We ran ωB97X-D3(BJ) on an intermediate in the gas-phase ligand metathesis MoH(O)₂Br + BH₃ → MoH₂(O)₂ + BH₂Br (singlet, whose only reacting bonds are the old Mo-Br and the new Mo-H, off the path) and found that its r_B–Br (bond formed during the reaction) is 4.78 Å and its B–Br Mayer BO (bond made in the reaction) is 0.00.